| formula | space group | system | theory | remark | result |
|---|---|---|---|---|---|
| MoSi2 | I4/mmm | dissolved Li, rich limits set by the pure elements or spontaneous vacancies, ignoring other compounds | PBEsol on r2SCAN geometries | not checked against measurements; may not be converged with the cell's size; this route is in doubt | activation energy for interstitial diffusion at equilibrium under Mo-rich conditions, referenced to the most stable site 5.05 eV; activation energy for interstitial diffusion at equilibrium under Si-rich conditions, referenced to the most stable site 4.38 eV |
| N5Ta4 | I4/m | solute Ag atoms, rich limits from the elemental reference phases or the onset of spontaneous vacancy formation, neglecting secondary compound phases | RPBE on r2SCAN geometries | not checked against measurements; this route is in doubt | activation energy for interstitial diffusion at equilibrium under Ta-rich conditions, referenced to the most stable site 5.51 eV; activation energy for interstitial diffusion at equilibrium under N-rich conditions, referenced to the most stable site 5.21 eV |
| Nb | Im-3m | solute Co atoms | DFT-r2SCAN | this method missed its lab check | equilibrium interstitial diffusion activation energy Q, measured from its lowest-energy site 2.07 eV |
| B2Zr | P6/mmm | solute W atoms, rich limits from the elemental reference phases or the onset of spontaneous vacancy formation, neglecting secondary compound phases | optB86b-vdW on r2SCAN geometries | not checked against measurements; may not be converged with the cell's size; this route is in doubt | activation energy for interstitial diffusion at equilibrium under Zr-rich conditions, referenced to the most stable site 11.95 eV; activation energy for interstitial diffusion at equilibrium under B-rich conditions, referenced to the most stable site 15.11 eV |
| NTa2 | P-31m | solute Ru atoms, rich limits from the elemental reference phases or the onset of spontaneous vacancy formation, neglecting secondary compound phases | DFT-r2SCAN | not checked against measurements; a lower, disordered structure isn't counted; this route is in doubt | activation energy for interstitial diffusion at equilibrium under Ta-rich conditions, referenced to the most stable site 5.18 eV; activation energy for interstitial diffusion at equilibrium under N-rich conditions, referenced to the most stable site 6.72 eV |
| TaSi2 | P6222 | dissolved Zn, rich limits set by the pure elements or spontaneous vacancies, ignoring other compounds | PBEsol on r2SCAN geometries | not checked against measurements | activation energy for interstitial diffusion at equilibrium under Ta-rich conditions, referenced to the most stable site 4.80 eV; activation energy for interstitial diffusion at equilibrium under Si-rich conditions, referenced to the most stable site 3.92 eV |
| Si2Ti | Fddd | solute In atoms, rich limits from the elemental reference phases or the onset of spontaneous vacancy formation, neglecting secondary compound phases | optB86b-vdW on r2SCAN geometries | not checked against measurements | activation energy for interstitial diffusion at equilibrium under Ti-rich conditions, referenced to the most stable site 4.39 eV; activation energy for interstitial diffusion at equilibrium under Si-rich conditions, referenced to the most stable site 3.56 eV |
| Si3Ti5 | P63/mcm | solute Sn atoms, rich limits from the elemental reference phases or the onset of spontaneous vacancy formation, neglecting secondary compound phases | PBEsol on r2SCAN geometries | not checked against measurements; this route is in doubt | activation energy for interstitial diffusion at equilibrium under Ti-rich conditions, referenced to the most stable site 4.44 eV; activation energy for interstitial diffusion at equilibrium under Si-rich conditions, referenced to the most stable site 3.09 eV |
| NTa | P-6m2 | solute Ti atoms, rich limits from the elemental reference phases or the onset of spontaneous vacancy formation, neglecting secondary compound phases | optB86b-vdW on r2SCAN geometries | not checked against measurements; this route is in doubt | activation energy for interstitial diffusion at equilibrium under Ta-rich conditions, referenced to the most stable site 13.50 eV; activation energy for interstitial diffusion at equilibrium under N-rich conditions, referenced to the most stable site 16.16 eV |
| HfN | Fm-3m | solute Ti atoms, rich limits from the elemental reference phases or the onset of spontaneous vacancy formation, neglecting secondary compound phases | DFT-r2SCAN | not checked against measurements | activation energy for interstitial diffusion at equilibrium under Hf-rich conditions, referenced to the most stable site 10.53 eV; activation energy for interstitial diffusion at equilibrium under N-rich conditions, referenced to the most stable site 11.42 eV |
| NiSi | Pnma | solute Mo atoms, rich limits from the elemental reference phases or the onset of spontaneous vacancy formation, neglecting secondary compound phases | RPBE on r2SCAN geometries | not checked against measurements | activation energy for interstitial diffusion at equilibrium under Ni-rich conditions, referenced to the most stable site 3.43 eV; activation energy for interstitial diffusion at equilibrium under Si-rich conditions, referenced to the most stable site 4.36 eV |
| CoSi2 | Fm-3m | solute W atoms, rich limits from the elemental reference phases or the onset of spontaneous vacancy formation, neglecting secondary compound phases | RPBE on r2SCAN geometries | not checked against measurements | activation energy for interstitial diffusion at equilibrium under Co-rich conditions, referenced to the most stable site 3.42 eV; activation energy for interstitial diffusion at equilibrium under Si-rich conditions, referenced to the most stable site 2.92 eV |
| Ti | P63/mmc | dissolved Ag | PBEsol on r2SCAN geometries | the same calculation in r2SCAN missed its lab check | equilibrium interstitial diffusion activation energy Q, measured from its lowest-energy site 3.03 eV |